Relaxed structures from a DFT study of the gas-phase protolysis Sc(acac)3 + CH3OH → Sc(CH3O)(acac)2 + Hacac; Hacac: acetylacetone (enol), acac: acetylacetonate

They can include metastable forms and fragments. Learned potentials proposed many of the starting structures.

The reactants' complex (16 C, 25 H, 7 O and 1 Sc atoms, singlet), relaxed in ωB97X-D3(BJ):
49
pbc="F F F"
Sc 0.711 -0.043 0.141
C -0.816 -4.161 -0.351
H -0.706 -4.225 -1.444
H -1.859 -3.876 -0.145
H -0.608 -5.14 0.1
C 0.091 -3.072 0.169
O -0.073 -1.923 -0.346
C 1.046 -3.369 1.16
H 1.113 -4.395 1.524
C 1.941 -2.418 1.678
C 2.973 -2.831 2.698
H 2.836 -2.225 3.607
H 3.974 -2.601 2.302
H 2.914 -3.897 2.953
O 1.956 -1.19 1.342
C -2.612 1.148 2.756
H -2.862 2.018 3.377
H -2.64 0.23 3.361
H -3.358 1.043 1.95
C -1.264 1.272 2.098
O -0.822 0.223 1.528
C -0.575 2.5 2.125
H -1.031 3.334 2.66
C 0.694 2.689 1.553
C 1.401 4.013 1.713
H 2.363 3.84 2.22
H 1.627 4.419 0.715
H 0.811 4.742 2.284
O 1.325 1.802 0.893
C 3.219 0.551 -3.448
H 3.523 -0.502 -3.558
H 4.025 1.066 -2.903
H 3.096 1.004 -4.44
C 1.96 0.609 -2.618
O 2.034 0.091 -1.462
C 0.801 1.208 -3.147
H 0.846 1.617 -4.156
C -0.417 1.29 -2.453
C -1.616 1.929 -3.107
H -2.458 1.219 -3.09
H -1.925 2.799 -2.507
H -1.414 2.247 -4.138
O -0.596 0.855 -1.267
C -3.438 -0.959 -0.325
H -4.504 -1.211 -0.213
H -3.033 -1.526 -1.183
H -2.898 -1.283 0.583
O -3.346 0.441 -0.522
H -2.407 0.648 -0.673
